First-principles data

* Cr3Fe5 [#65]: MEAM (force field) lowest optical phonon at the zone centre (negative if imaginary) 70.31 cm⁻¹
* In5AgSeS7 [#160]: PET-OMat-S (machine-learned potential) lowest optical phonon at the zone centre (negative if imaginary) 41.33 cm⁻¹
* IrGa4Al [#140]: hybrid DFT (HSE06) lowest optical phonon at the zone centre (negative if imaginary) 70.72 cm⁻¹
* Fe2Ga3 [P-3m1]: MACE-MPA-0 (machine-learned potential) lowest optical phonon at the zone centre (negative if imaginary) 95.24 cm⁻¹
* SrCu2O2 [#141], same cell size and shape as BaCu2O2: DFT-PBEsol lowest optical phonon at the zone centre (negative if imaginary) -33.35 cm⁻¹, mean electronic relative permittivity 5.794, long-wavelength refractive index (mean over directions) 2.407
* Fe2ZrSn2 [I4/mmm]: PET-OMat-S (machine-learned potential) lowest optical phonon at the zone centre (negative if imaginary) 77.60 cm⁻¹
* C10H10Cl2HgN6O2 [#2], at 3 GPa: PET-OMAD-S+D3(BJ) (machine-learned potential) lowest optical phonon at the zone centre (negative if imaginary) 25.35 cm⁻¹
* CeRu2Sb2 [#139]: PET-OMat-S (machine-learned potential) lowest optical phonon at the zone centre (negative if imaginary) 75.12 cm⁻¹
* LaSH [#187]: MACE-MPA-0 (machine-learned potential) lowest optical phonon at the zone centre (negative if imaginary) 168.5 cm⁻¹
* SnS2, sheet: DFT-PBEsol lowest optical phonon at the zone centre (negative if imaginary) 194.8 cm⁻¹
* V8Co [I4/mmm]: PET-OMat-S (machine-learned potential) lowest optical phonon at the zone centre (negative if imaginary) 143.8 cm⁻¹
* AuCu2Sn3 [P63/mmc]: SevenNet-0 (machine-learned potential) lowest optical phonon at the zone centre (negative if imaginary) 30.75 cm⁻¹
* Cr3Mn [#63]: PET-OMat-S (machine-learned potential) lowest optical phonon at the zone centre (negative if imaginary) 129.2 cm⁻¹
* Cs2PbCl2At2 [I4/mmm]: DFT-PBEsol lowest optical phonon at the zone centre (negative if imaginary) 19.27 cm⁻¹, mean electronic relative permittivity 4.194, long-wavelength refractive index (mean over directions) 2.048
* Mn2Pd4InBi [#166]: MACE-MPA-0 (machine-learned potential) lowest optical phonon at the zone centre (negative if imaginary) 47.49 cm⁻¹
* Lu2RhCuGe4 [#38]: SevenNet-0 (machine-learned potential) lowest optical phonon at the zone centre (negative if imaginary) -55.92 cm⁻¹